Crystal  Symmetry  System  Method  Result
Sc3AsTe  P21/m  In substituting for Sc (12-fold site), 1 in 18  r2SCAN+SOC  density of states within about 0.4 eV of the Fermi energy 0.696 states/eV per atom
cubic Cs2TlMnCl6  Fm-3m  neutral thallium on the cesium site (Tl(Cs)), cell size N_atoms = 40  HSE06  density of states within about 0.4 eV of the Fermi energy 0.142 states/eV per atom; DOS spin polarization near E_F 85.63 %; total spin moment per cell 16 μ_B; max. atomic spin moment m_s 4.249 μ_B
tetragonal Fe2PdNi  I4/mmm  ruthenium atom occupying an iron lattice site (Ru(Fe)), 1-in-16 replacement  r²SCAN  density of states within about 0.4 eV of the Fermi energy 0.583 states/eV per atom; DOS spin polarization near E_F -47.81 %; total spin moment per cell 53.36 μ_B; max. atomic spin moment m_s 3.052 μ_B
orthorhombic Sc4C2STe  Amm2  -  BEEF-vdW  density of states within about 0.4 eV of the Fermi energy 0.232 states/eV per atom
face-centered cubic Ir  -  substitutional zirconium atom (Zr(Ir)), 1-in-27 replacement  optB88-vdW  density of states within about 0.4 eV of the Fermi energy 0.914 states/eV per atom
orthorhombic Hf2PdZnGe2  Pmc21  -  r²SCAN  density of states within about 0.4 eV of the Fermi energy 0.490 states/eV per atom
orthorhombic Co2Ni3As2  Ibam  -  PBEsol  density of states within about 0.4 eV of the Fermi energy 0.863 states/eV per atom
trigonal VNbCSn  P-3m1  neutral carbon vacancy (Vac(C)) (next to 6 Nb), cell size N_atoms = 32  HSE06  density of states within about 0.4 eV of the Fermi energy 0.432 states/eV per atom
Ir2Ni3Cu3Al8  P4mm  neutral Cu vacancy (next to 8 Al, 5 Cu and 1 Ni), 32-atom cell  HSE06  density of states within about 0.4 eV of the Fermi energy 0.272 states/eV per atom
Ti2MoC2Si  P3m1  -  r2SCAN+SOC  density of states within about 0.4 eV of the Fermi energy 0.393 states/eV per atom
tetragonal TiPd12Sn3  P4/mmm  neutral palladium on the tin site (Pd(Sn)) (site 2 of 2), cell size N_atoms = 32  r²SCAN  density of states within about 0.4 eV of the Fermi energy 0.537 states/eV per atom
Zr3AlC2 MAX phase  P63/mmc  Bi substituting for Zr (6-fold site), 1 in 18  PBEsol  density of states within about 0.4 eV of the Fermi energy 0.354 states/eV per atom